{"formula": "Tl3Sc3PaS8", "sg": "No. 166", "xc": "r²SCAN+rVV10 shifted to the HSE06 gap", "refractive index perpendicular to the c axis at 589 nm": 2.68, "nc(589 nm)": 2.74}
{"formula": "Mn3NiRh4", "sg": "Pmmm", "xc": "r²SCAN with spin–orbit coupling", "magnetic anisotropy constant K [MJ/m³]": 0.98, "magnetic anisotropy energy (MAE) [meV per magnetic atom]": 0.16, "μ₀H_a [T]": 5.2, "κ (magnetic hardness)": 2.34, "upper bound on (BH)_max [kJ/m³]": 45, "spin part of the magnetisation [T]": 0.48}
{"formula": "Fr2RbSbBr6", "sg": "Fm-3m", "xc": "r²SCAN+rVV10", "rubidium 4p occupation number per atom": 6.0, "occupied Rb 4p band centre relative to the VBM [eV]": -9.85, "antimony 5s occupation number per atom": 2.0, "occupied Sb 5s band centre relative to the VBM [eV]": -7.32, "antimony 5p occupation number per atom": 2.1, "bromine 4p occupation number per atom": 5.6}
{"formula": "TlPa2S5", "sg": "No. 140", "xc": "r²SCAN+rVV10", "net magnetization [Bohr magnetons per atom]": 0.12}
{"formula": "K(NH3)OH", "sg": "No. 12", "xc": "r²SCAN+rVV10", "hole effective mass mh* at 5° from [001] [mₑ]": 8.1, "effective hole mass parallel to b [mₑ]": 15, "hole effective mass at 5° from the a* axis [mₑ]": 20}
{"formula": "In2(CN2)3", "sg": "No. 167", "xc": "r²SCAN shifted to the HSE06 gap", "refractive index perpendicular to the c axis at 589 nm": 1.76, "nc(589 nm)": 2.48}
{"formula": "C9H8INO2S", "sg": "No. 2", "xc": "r²SCAN+rVV10 shifted to the HSE06 gap", "refractive index at 589 nm in a direction 36° from the a axis": 1.60, "refractive index at 589 nm in a direction 26° from the b axis": 1.97, "n at 589 nm along the indicatrix axis 37° from the crystallographic c axis": 2.13}
{"formula": "ScPdAuAl", "sg": "F-43m", "xc": "DFT (r2SCAN)", "reflectance dip wavelength [nm]": 420, "R_min at the reflectivity dip [%]": 30}
{"formula": "La2NbIr4Ge3", "sg": "No. 115", "xc": "DFT (r2SCAN)", "reflectivity at 450 nm [%]": 47, "reflectivity at 550 nm [%]": 44, "reflectivity at 633 nm [%]": 43, "reflectivity at 650 nm [%]": 42}
{"formula": "Ca3Pt2", "sg": "No. 148", "xc": "DFT (r2SCAN)", "platinum 5d occupation number per atom": 9.5, "centroid of the occupied Pt 5d PDOS (EF = 0) [eV]": -2.86}
{"formula": "Cs4(O2)3", "sg": "No. 1", "xc": "hybrid DFT (HSE06)", "largest sphere-integrated O moment magnitude [μB]": 0.27}
{"formula": "Ti2VPt", "sg": "Ama2", "xc": "DFT (r2SCAN)", "maximum sphere-projected spin moment [μB]": 1.05}
{"formula": "ThTl", "sg": "No. 57", "xc": "DFT (r2SCAN)", "ε2 at 0.5 eV excluding the intraband (Drude) term": 67, "ε2 at 0.75 eV excluding the intraband (Drude) term": 51, "ε2 at 1 eV excluding the intraband (Drude) term": 44, "ε2 at 1.25 eV excluding the intraband (Drude) term": 37, "ε2 at 1.5 eV excluding the intraband (Drude) term": 36, "ε2 at 2 eV excluding the intraband (Drude) term": 25}
{"formula": "PaPo2", "sg": "No. 71", "xc": "r²SCAN+rVV10", "net magnetization [Bohr magnetons per atom]": 0.00}
{"formula": "EuNiH3", "sg": "No. 221", "xc": "DFT (r2SCAN)", "⟨q_Bader⟩(Eu) [e]": 1.40, "⟨q_Bader⟩(Ni) [e]": 0.02, "⟨q_Bader⟩(H) [e]": -0.47}
{"formula": "AgCdInCl6", "sg": "No. 163", "xc": "r²SCAN+rVV10", "indium 5p occupation number per atom": 1.4, "chlorine 3p occupation number per atom": 5.5, "occupied Cl 3p band centre relative to the VBM [eV]": -2.45}
{"formula": "CrCu5Ga2", "sg": "No. 123", "xc": "DFT (r2SCAN)", "ħω_p [eV]": 4.09, "vF,rms [×10⁵ m/s]": 5.43, "figure of merit ρ0λ [×10⁻¹⁶ Ω m²]": 16.8, "smallest intraband plasma frequency [eV]": 4.05, "ħω_p (max) [eV]": 4.11, "ρ0λ along the best axis [×10⁻¹⁶ Ω m²]": 16.6}
{"formula": "RaB2C2", "sg": "No. 140", "xc": "DFT (r2SCAN)", "E_form [eV atom⁻¹]": -0.19}
{"formula": "La6Mg5Sb", "sg": "No. 65", "xc": "DFT (r2SCAN)", "real dielectric function ε1(633 nm)": -7.6, "imaginary permittivity ε″ at 633 nm": 20}
{"formula": "PuNi4", "sg": "No. 12", "xc": "DFT (r2SCAN)", "modulus of rigidity [GPa]": 65.1, "E [GPa]": 171, "Poisson's ratio ν": 0.31, "ρ [g/cm3]": 11.7, "incompressibility K [GPa]": 152, "universal elastic anisotropy index": 0.18, "expt.": "density = 11.3 g/cm³ (PuNi4 type, monoclinic, X-ray)"}
{"formula": "C16H12CdN10O6", "sg": "No. 2", "xc": "hybrid DFT (HSE06)", "calculated band gap [eV]": 3.10}
{"formula": "SrPd2Ge2", "sg": "P4/nmm", "xc": "DFT (r2SCAN)", "reflectivity at 450 nm [%]": 49, "reflectivity at 550 nm [%]": 67, "reflectivity at 633 nm [%]": 71, "reflectivity at 650 nm [%]": 72}
{"formula": "Zr2Au4Zn3", "sg": "No. 12", "xc": "DFT (r2SCAN)", "ε2 at 0.5 eV excluding the intraband (Drude) term": 59, "ε2 at 0.75 eV excluding the intraband (Drude) term": 36, "ε2 at 1 eV excluding the intraband (Drude) term": 31, "ε2 at 1.25 eV excluding the intraband (Drude) term": 26, "ε2 at 1.5 eV excluding the intraband (Drude) term": 24, "ε2 at 2 eV excluding the intraband (Drude) term": 22}
{"formula": "La2GeS", "sg": "No. 141", "xc": "r²SCAN+rVV10", "E_form [eV atom⁻¹]": -1.76}
{"formula": "C11H17NO6", "sg": "No. 4", "xc": "r²SCAN+rVV10", "E_form [eV atom⁻¹]": -0.41}
{"formula": "Cs2AuZnO", "sg": "P21/m", "xc": "r²SCAN+rVV10", "reflectivity at 450 nm [%]": 24, "reflectivity at 550 nm [%]": 22, "reflectivity at 633 nm [%]": 33, "reflectivity at 650 nm [%]": 35}
{"formula": "BaNi4Au8", "sg": "I4/mmm", "xc": "DFT (r2SCAN)", "D(EF) [per eV per atom]": 0.54}
{"formula": "BaAu2GaSn", "sg": "No. 119", "case": "119Sn nuclear gamma resonance (NGR) spectrum", "xc": "DFT (r2SCAN)", "Sn isomer shift relative to CaSnO3 or SnO2 [mm/s]": 2.05, "Sn quadrupole splitting [mm/s]": 0.87, "electric field gradient Vzz at Sn [×10²¹ V/m²]": -10.5, "(Vxx − Vyy)/Vzz at the Sn site": 0.00}
{"formula": "BaEuCu2S2F2", "sg": "No. 99", "case": "151Eu nuclear gamma resonance (NGR) spectrum", "xc": "DFT (r2SCAN)", "Eu isomer shift relative to EuF3 [mm/s]": -13.6, "nuclear quadrupole coupling constant of europium [mm/s]": 2.52, "electric field gradient Vzz at Eu [×10²¹ V/m²]": 2.00, "(Vxx − Vyy)/Vzz at the Eu site": 0.00}
{"formula": "Zr2VCo2", "sg": "No. 71", "xc": "DFT (r2SCAN)", "maximum ρλ over the transport axes [×10⁻¹⁶ Ω m²]": 13.7}
{"formula": "CsInNpSe3", "sg": "P21/m", "xc": "r²SCAN+rVV10", "local magnetic moment on Np [μB]": 3.50}
{"formula": "CaNi4Bi12", "sg": "No. 204", "xc": "r²SCAN+rVV10", "remark": "metallic, and in good metals electrons carry most of the heat", "bulk/shear modulus ratio": 2.98, "compressional wave velocity [km s⁻¹]": 3.14, "shear wave velocity [km s⁻¹]": 1.51, "average acoustic velocity [km s⁻¹]": 1.70, "Debye temp. [K]": 171, "κ_min [W m⁻¹ K⁻¹]": 0.39}